Calculated properties

We ran r²SCAN on Sr6PtAg2N (space group P21/c) and found that its electronic density of states at the Fermi level N(E<sub>F</sub>) is 0.65 per eV per atom.